Computed values

[r2SCAN] LiAgGa2Se4 (I-42m), in the LiAgGa2S4 lattice: lowest zone-centre optic mode frequency (negative when imaginary) = 30.67 cm⁻¹, mean high-frequency relative permittivity = 6.458, zero-frequency electronic refractive index (directional average) = 2.541
[r2SCAN] epsilon1-copper germanide (Pmmn), under biaxial strain of +3% in the (010) plane: lowest zone-centre optic mode frequency (negative when imaginary) = 88.59 cm⁻¹
[PBEsol] InAl4AsSb4 (R3m), in the InGa4AsSb4 lattice: lowest zone-centre optic mode frequency (negative when imaginary) = 29.23 cm⁻¹
[PBEsol] W2Nb5 (R-3m), on the lattice of Ta2Nb5: lowest zone-centre optic mode frequency (negative when imaginary) = 121.5 cm⁻¹